Calculated properties

| Crystal | Symmetry | Case | Theory | Remark | Result |
|---|---|---|---|---|---|
| Pb₇SSe₃Te₃ | Cm, No. 8 | +1.5% [100]/[010] shear strain | r2SCAN meta-GGA | doubtful: the cells may differ in a second way, such as a distortion that only some of them made, so their differences needn't come from the stated change | strain energy -2.236 meV/atom; σ_shear 0.193 GPa |
| Pt₅PdGe₂Si | Amm2, No. 38 | +1.5% [010] uniaxial strain | r2SCAN meta-GGA | - | V/N 15 Å^3/atom |